compound & symmetry & case & theory & remark & highest optical phonon frequency at Γ [cm-1] \\
\hline
NiCu2In4 & R-3m & - & SevenNet-0 (machine-learned potential) & without LO-TO splitting & 218 \\
Bi2S2Se & R-3m & +1.6% [1-100] uniaxial strain, lateral dimensions fixed & PET-OMat-S+D3(BJ) (machine-learned potential) & without LO-TO splitting & 250 \\